## amorphous In-Ga-Zn-O (In:Ga:Zn = 5:1:6), O atom (bonded to 1 In and 2 Zn; 3.02 Å from the defect) at an O vacancy (charge 0; the missing O was bonded to 1 In, 1 Ga and 1 Zn; nearest metals Ga at 1.5 Å, Zn at 1.7 Å, In at 2.4 Å, Zn at 3.2 Å and In at 3.7 Å)
DFT-r2SCAN results
remark: such values missed their lab check; a learned potential made the glass; the sign means little, as η is near 1
oxygen-17 quadrupolar coupling C_Q: 2.43 MHz
quadrupolar asymmetry parameter η_Q: 0.99

## amorphous In-Ga-Zn-O (In:Ga:Zn = 3:1:1), O atom (bonded to 3 Ga; 2.85 Å from the defect) at an O vacancy holding one H (charge +1; as H on metal; the missing O was bonded to 2 In and 2 Zn; nearest metals Zn at 1.8 Å, In at 2.2 Å, Zn at 2.6 Å, In at 3.1 Å and Ga at 3.1 Å)
DFT-r2SCAN results
remark: such values missed their lab check; a learned potential made the glass
oxygen-17 quadrupolar coupling C_Q: 6.05 MHz
quadrupolar asymmetry parameter η_Q: 0.13

## amorphous In-Ga mixed oxide with a molar In-to-Ga ratio of 1:1, O atom (bonded to 2 In and 1 Ga; 3.09 Å from the defect) at an O vacancy holding one H (charge -1; as H on metal; the missing O was bonded to 2 In and 1 Ga; nearest metals Ga at 1.7 Å, In at 2.3 Å, In at 2.4 Å, Ga at 3.1 Å and In at 3.2 Å)
LAK on r²SCAN geometries results
remark: such values missed their lab check; a learned potential made the glass; metals trap two of the electrons, and in HSE06 such forms are almost never as stable as charge +1
oxygen-17 quadrupolar coupling C_Q: 4.56 MHz

## amorphous In-Ga-Zn oxide (In:Ga:Zn = 1:1:4), O atom (bonded to 4 Zn; 3.03 Å from the defect) at an O vacancy holding two H (charge +2; as one H on metal and a hydroxyl; the missing O was bonded to 1 In and 3 Zn; nearest metals Zn at 1.9 Å, Zn at 2.0 Å, Zn at 2.4 Å, In at 2.6 Å and Ga at 3.1 Å)
HSE06 on r²SCAN geometries results
remark: such values missed their lab check; a learned potential made the glass
oxygen-17 quadrupolar coupling C_Q: -1.96 MHz

## amorphous In-Ga-Zn-O (In:Ga:Zn = 1:3:2), O atom (bonded to 1 In, 1 Ga and 1 Zn; 2.59 Å from the defect) at an O vacancy (charge 0; the missing O was bonded to 3 In and 1 Ga; nearest metals Ga at 1.7 Å, In at 2.2 Å, In at 2.5 Å, In at 2.6 Å and Zn at 3.1 Å)
HSE06 on r²SCAN geometries results
remark: such values missed their lab check; a learned potential made the glass
oxygen-17 quadrupolar coupling C_Q: 5.83 MHz

## InGaZnO4 with an amorphous structure, O atom (bonded to 1 In, 1 Ga and 2 Zn; to 2 In and 2 Zn without the defect; 3.63 Å from the defect) at an O vacancy (charge 0; the missing O was bonded to 2 In, 1 Ga and 1 Zn; nearest metals In at 2.1 Å, Zn at 2.2 Å, In at 2.3 Å, Ga at 2.4 Å and Zn at 3.3 Å)
DFT-r2SCAN results
remark: such values missed their lab check; a learned potential made the glass
oxygen-17 quadrupolar coupling C_Q: -1.56 MHz
quadrupolar asymmetry parameter η_Q: 0.19

## Ga2O3 with an amorphous structure, O atom (neighbours Ga at 1.83 Å (which has 4 O), Ga at 1.85 Å (4 O), Ga at 2.12 Å (5 O); 3.38 Å from the defect) at an O vacancy holding one H (charge -1; as H on metal; the missing O was bonded to 3 Ga; nearest metals Ga at 1.8 Å, Ga at 1.9 Å, Ga at 2.4 Å, Ga at 3.3 Å and Ga at 3.6 Å)
HSE06 on r²SCAN geometries results
remark: such values missed their lab check; a learned potential made the glass; metals trap two of the electrons, and in HSE06 such forms are almost never as stable as charge +1
oxygen-17 quadrupolar coupling C_Q: 5.07 MHz
quadrupolar asymmetry parameter η_Q: 0.51

## amorphous In-Ga-Zn-O (In:Ga:Zn = 2:2:1), O atom (bonded to 1 In, 2 Ga and 1 Zn at 1.85 to 2.37 Å), defect-free, quenched sample 7
HSE06 on r²SCAN geometries results
remark: such values missed their lab check; a learned potential made the glass; the sign means little, as η is near 1
oxygen-17 quadrupolar coupling C_Q: 3.62 MHz

## amorphous In-Ga-Zn-O (In:Ga:Zn = 4:1:1), O atom (bonded to 2 Ga and 1 Zn; 3.21 Å from the defect) at interstitial H (charge +1; as a hydroxyl; nearest metals Zn at 2.5 Å, In at 2.6 Å, Ga at 2.6 Å, In at 2.7 Å and In at 3.0 Å)
DFT-r2SCAN results
remark: such values missed their lab check; a learned potential made the glass
oxygen-17 quadrupolar coupling C_Q: 4.14 MHz
quadrupolar asymmetry parameter η_Q: 0.41

## amorphous In-Ga-Zn oxide (In:Ga:Zn = 4:2:3), O atom (bonded to 1 In and 2 Ga; 3.24 Å from the defect) at interstitial H (charge +1; as a hydroxyl; nearest metals Zn at 2.4 Å, In at 2.5 Å, Zn at 2.6 Å, In at 2.7 Å and Ga at 3.0 Å)
LAK on r²SCAN geometries results
remark: such values missed their lab check; a learned potential made the glass
oxygen-17 quadrupolar coupling C_Q: 4.72 MHz

## amorphous In-Zn mixed oxide with a molar In-to-Zn ratio of 1:1, O atom (bonded to 2 In and 2 Zn; to 2 In and 3 Zn without the defect; 2.92 Å from the defect) at an O vacancy (charge +2; the missing O was bonded to 1 In and 3 Zn; nearest metals Zn at 2.0 Å, Zn at 2.2 Å, Zn at 2.5 Å, In at 2.6 Å and Zn at 3.4 Å)
HSE06 on r²SCAN geometries results
remark: such values missed their lab check; a learned potential made the glass
oxygen-17 quadrupolar coupling C_Q: 3.53 MHz

## amorphous In-Ga-Zn-O (In:Ga:Zn = 1:2:1), O atom (bonded to 2 In and 1 Ga at 1.83 to 2.09 Å), defect-free, quenched sample 1
DFT-r2SCAN results
remark: such values missed their lab check; a learned potential made the glass
oxygen-17 quadrupolar coupling C_Q: 5.21 MHz
quadrupolar asymmetry parameter η_Q: 0.28

## amorphous In-Ga-Zn-O (In:Ga:Zn = 3:1:2), O atom (bonded to 2 In and 2 Zn; 3.41 Å from the defect) at interstitial H (charge -1; as a hydroxyl; nearest metals Zn at 2.5 Å, Ga at 2.9 Å, In at 2.9 Å, Ga at 2.9 Å and In at 3.0 Å)
LAK on r²SCAN geometries results
remark: such values missed their lab check; a learned potential made the glass; it may ionize in a larger cell; metals trap two of the electrons, and in HSE06 such forms are almost never as stable as charge +1; the sign means little, as η is near 1
oxygen-17 quadrupolar coupling C_Q: -1.30 MHz

## amorphous In-Ga oxide (In:Ga = 3:1), O atom (bonded to 2 In and 2 Ga at 2.04 to 2.22 Å), defect-free, quenched sample 1
LAK on r²SCAN geometries results
remark: such values missed their lab check; a learned potential made the glass
oxygen-17 quadrupolar coupling C_Q: 1.30 MHz

## amorphous Ga-Zn mixed oxide with a molar Ga-to-Zn ratio of 2:1, O atom (bonded to 2 Ga and 1 Zn; 2.38 Å from the defect) at an O vacancy holding two H (charge 0; as two H on metals; the missing O was bonded to 3 Ga; nearest metals Ga at 1.6 Å, Ga at 2.2 Å, Ga at 3.1 Å, Zn at 3.2 Å and Ga at 3.3 Å)
LAK on r²SCAN geometries results
remark: such values missed their lab check; a learned potential made the glass
oxygen-17 quadrupolar coupling C_Q: 4.63 MHz

## amorphous In-Ga-Zn-O (In:Ga:Zn = 1:1:2), O atom (bonded to 1 In, 2 Ga and 1 Zn at 1.89 to 2.20 Å), defect-free, quenched sample 4
r²SCAN with semicore states results
remark: such values missed their lab check; a learned potential made the glass
oxygen-17 quadrupolar coupling C_Q: -2.47 MHz

## amorphous In-Zn mixed oxide with a molar In-to-Zn ratio of 1:5, O atom (bonded to 1 In and 3 Zn; 3.07 Å from the defect) at interstitial H (charge -1; as H on metal; nearest metals Zn at 1.6 Å, Zn at 1.7 Å, Zn at 2.7 Å, Zn at 2.7 Å and Zn at 2.8 Å)
LAK on r²SCAN geometries results
remark: such values missed their lab check; a learned potential made the glass; usually not the lowest form at this charge
oxygen-17 quadrupolar coupling C_Q: 1.81 MHz

## amorphous In-Ga mixed oxide with a molar In-to-Ga ratio of 1:5, O atom (bonded to 3 Ga; 2.83 Å from the defect) at an O vacancy holding one H (charge -1; as H on metal; the missing O was bonded to 1 In and 2 Ga; nearest metals Ga at 1.9 Å, In at 2.0 Å, Ga at 2.4 Å, Ga at 3.4 Å and Ga at 3.6 Å)
LAK on r²SCAN geometries results
remark: such values missed their lab check; a learned potential made the glass; metals trap two of the electrons, and in HSE06 such forms are almost never as stable as charge +1
oxygen-17 quadrupolar coupling C_Q: 5.43 MHz

## amorphous In-Ga-Zn-O (In:Ga:Zn = 2:1:2), O atom (bonded to 1 Ga and 3 Zn; 3.15 Å from the defect) at an O vacancy holding one H (charge -1; as H on metal; the missing O was bonded to 1 In, 1 Ga and 1 Zn; nearest metals Ga at 1.9 Å, Zn at 1.9 Å, In at 2.2 Å, In at 3.5 Å and Ga at 3.5 Å)
HSE06 on r²SCAN geometries results
remark: such values missed their lab check; a learned potential made the glass; it may ionize in a larger cell; metals trap two of the electrons, and in HSE06 such forms are almost never as stable as charge +1
oxygen-17 quadrupolar coupling C_Q: 1.08 MHz

## amorphous In2O3, O atom (bonded to 4 In at 2.14 to 2.24 Å), defect-free, quenched sample 1
HSE06 on r²SCAN geometries results
remark: such values missed their lab check; a learned potential made the glass
oxygen-17 quadrupolar coupling C_Q: -1.82 MHz

## amorphous Ga-Zn mixed oxide with a molar Ga-to-Zn ratio of 1:2, O atom (bonded to 2 Ga and 2 Zn at 1.87 to 2.18 Å), defect-free, quenched sample 2
LAK on r²SCAN geometries results
remark: such values missed their lab check; a learned potential made the glass
oxygen-17 quadrupolar coupling C_Q: 3.22 MHz

## amorphous In-Ga-Zn-O (In:Ga:Zn = 2:3:1), O atom (bonded to 2 In, 1 Ga and 1 Zn at 1.87 to 2.31 Å), defect-free, quenched sample 1
LAK on r²SCAN geometries results
remark: such values missed their lab check; a learned potential made the glass
oxygen-17 quadrupolar coupling C_Q: 3.04 MHz

## amorphous In-Ga-Zn oxide (In:Ga:Zn = 5:1:3), O atom (bonded to 2 Ga and 1 Zn; 2.83 Å from the defect) at an O vacancy holding two H (charge 0; as two H on metals; the missing O was bonded to 3 In and 1 Ga; nearest metals Ga at 1.9 Å, In at 2.3 Å, In at 2.3 Å, In at 2.4 Å and In at 3.5 Å)
DFT-r2SCAN results
remark: such values missed their lab check; a learned potential made the glass
oxygen-17 quadrupolar coupling C_Q: 4.89 MHz
quadrupolar asymmetry parameter η_Q: 0.49

## amorphous In-Ga-Zn-O (In:Ga:Zn = 10:1:1), O atom (bonded to 4 In; to 3 In without the defect; 3.73 Å from the defect) at an O vacancy (charge 0; the missing O was bonded to 3 In; nearest metals In at 1.8 Å, In at 1.8 Å, In at 3.0 Å, In at 3.2 Å and In at 3.5 Å)
DFT-r2SCAN results
remark: such values missed their lab check; a learned potential made the glass
oxygen-17 quadrupolar coupling C_Q: -2.37 MHz
quadrupolar asymmetry parameter η_Q: 0.60